| Compound | Symmetry | System | measured | Method | Remark | Result |
|---|---|---|---|---|---|---|
| Hf3Zr2N5 | C2/m, monoclinic | - | - | optB88-vdW | - | near-Fermi-level density of states (DOS, window half-width ≈ 0.4 eV) 0.308 states/eV per atom |
| C40 TaSi2 | P6422 | (0001) surface, 8.8 Å film | - | r2SCAN | doubtful: it includes the strain energy of another functional's geometry | specific surface energy 2.49 J m-2 |
| FePI | Pmn21, orthorhombic | Sb_{P} center, 1 of 8 replaced | - | PBEsol | - | lattice parameter a 3.552 Å; b-axis length 5.153 Å; c 5.887 Å; mean dopant–neighbour distance over the 3 closest atoms 2.478 Å; relative change in volume per atom 3.390 % |
| GeSe2 | I-42d, tetragonal | Cl_{Se} center, 1 of 16 replaced | undoped GeSe2 (amorphous): optical gap = 2.1 eV (298 K) | RPBE | - | computed largest energy gap near the Fermi level 0.917 eV; computed HOMO-LUMO gap 0.203 eV |